Calculated properties

GW (G₀W₀@r²SCAN) run on ZrOHBr [R3m] finished: calculated band gap E_g = 4.9 eV